First-principles data

## H3Si-SnH3 bond activation by insertion of AlH
HSE06 (PySCF) results
insertion barrier ΔE‡: -5.21 kJ/mol
ΔE_r: -139.51 kJ/mol
singlet–triplet separation of the inserting reagent: 161.94 kJ/mol

## Sb hopping along Si³⁺-O-Si⁴⁺ at a thick rough Si(001)/SiO2 interface, model E (across 7: Si-O-Si 129°)
PET-MAD (a learned potential) results
formation energy referenced to the atom in crystalline Si: 3.08 eV
activation energy for migration: 0.738 eV

## a (11-22) grain boundary in Ru with S in hole 1
PET-MAD (a learned potential) results
ΔE_seg per defect: -0.38 eV
interfacial energy of the grain boundary: 0.278 J m-2
grain boundary excess volume: 0.527 Å

## elementary silicon diffusion step along the O–Si⁴⁺–O linkage in model A of the Si(110)–SiO2 boundary with -0.1% applied strain (around site 32, Si–O–Si = 149° and 157°)
PET-MAD (a learned potential) results
formation energy referenced to the atom in crystalline Si: 3.25 eV
E_final − E_initial for the jump: 1.15 eV

## oxygen adsorbed on Ir(111) strained by +2.6%
HSE06 (our DFT code) results
oxygen adsorption energy (θ = 1/4 ML): -1.48 eV
Φ(1/4 ML) − Φ(clean): 0.22 eV

## substitutional selenium impurity at the a-Ti0.50(Si,Ge)0.50-on-Si0.5Ge0.5 contact (sample 2, atomic plane 4, Si site 1, first shell of 1 Ge and 3 Si)
r2SCAN (VASP, relaxed) results
bulk-to-site segregation energy: -0.318 eV
electron Schottky barrier shift Δφ_Bn: -0.340 eV
change in volume relative to the undoped structure: 10.2 Å^3

## the insertion of SiH2 into H3Si-SiH3
OrbMol (a learned potential, on PBE0 structures) results
insertion barrier ΔE‡: 3.31 kJ/mol
ΔE_r: -220.10 kJ/mol
singlet–triplet separation of the inserting reagent: 95.86 kJ/mol

## O/Ni(1 ML)/Cu/Ni(111) system subjected to +4.1% strain
PET-MAD (a learned potential) results
oxygen adsorption energy (θ = 1/4 ML): -3.96 eV
differential E_ad of O (θ from 1/4 to 1/2 ML): -3.02 eV
adsorption energy E_ads of the O added between 1/2 and 1 ML: -1.36 eV
perpendicular stretch frequency ν_⊥ of O adatoms at 1/4 ML: 503 cm⁻¹

## Ga-doped a-Ti0.50Si0.50/Si contact sample 10 (dopant on Si site 2, layer 1, coordination: 2 Ti + 2 Si)
r2SCAN (VASP, relaxed) results
bulk-to-site segregation energy: -1.06 eV
electron Schottky barrier shift Δφ_Bn: 0.158 eV
change in volume relative to the undoped structure: 1.46 Å^3

## Σ11(113) rhodium boundary with its compressed lattice site occupied by Si solute
r2SCAN (VASP, on a learned potential's structure, mesh ang: 32) results
ΔE_seg per defect: 0.0366 eV
interfacial energy of the grain boundary: 0.529 J m-2

## O adlayer on a monolayer Li film on Au(111) under an imposed strain of +2%
PET-MAD (a learned potential) results
oxygen adsorption energy (θ = 1/4 ML): -4.54 eV
differential E_ad of O (θ from 1/4 to 1/2 ML): -3.19 eV
adsorption energy E_ads of the O added between 1/2 and 1 ML: -1.97 eV
perpendicular stretch frequency ν_⊥ of O adatoms at 1/4 ML: 301 cm⁻¹

## Mo Σ13(320) GB with interstitial S at site 2 and substitutional S at the small-volume site
PET-MAD (a learned potential) results
ΔE_seg per defect: -2.55 eV
interfacial energy of the grain boundary: -0.59 J m-2
grain boundary excess volume: 0.676 Å

## H3C-SiH3 bond activation by insertion of CH2
OrbMol (a learned potential, on PBE0 structures) results
ΔE_r: -431.99 kJ/mol
singlet–triplet separation of the inserting reagent: -39.25 kJ/mol

## oxygen adsorbed on Ru(0001) strained by +9%
r2SCAN (VASP, free layers: 3, layers: 6) results
oxygen adsorption energy (θ = 1/4 ML): -3.63 eV
perpendicular stretch frequency ν_⊥ of O adatoms at 1/4 ML: 374 cm⁻¹

## As_Ge at the a-Ti0.50(Si,Ge)0.50/Si0.5Ge0.5 interface (layer 1, site 3, neighbors: 1 Ti + 2 Ge + 2 Si, sample 17)
PET-MAD (a learned potential, unrelaxed) results
bulk-to-site segregation energy: -0.258 eV

## oxygen adsorbed on Ni(111) strained by +4.2%
the mean of r2SCAN and BEEF-vdW results
remark: may be unconverged
Φ(1/4 ML) − Φ(clean): 0.84 eV